Computed values

Calculations on WAsBr in P-6m2 with rev-vdW-DF2 yield a volume of 19.8 Å³ per atom.
With DFT (PBEsol), we obtain for ordered Sn<sub>0.5</sub>Ge<sub>0.5</sub> in Pmma (uniaxially strained by +0.8% along [100]) a volume of 28.7 Å³ per atom.